We ran GFN1-xTB (tight binding) on WMoSSe3 (space group P3m1) ((0001)-plane biaxial strain: -1.5%) and found that its V/N is 18.3 A^3/atom.

We ran PET-OMat-S (machine-learned potential) on CoPt3GeSi3 (space group Pm) (uniaxially strained by +1.5% along [100]) and found that its V/N is 14.8 A^3/atom.